Calculated properties

Calculations on Mg on Hf's site next to interstitial H in HfZrO4 (space group Pc) (polar orthorhombic phase, Hf and Zr in alternate (001) planes, charge -1, C1 symmetry, local vibrational mode: the highest of 2, mainly a stretch of O-H) with HSE06 at r²SCAN's lattice yield a harmonic wavenumber of 3709 cm-1.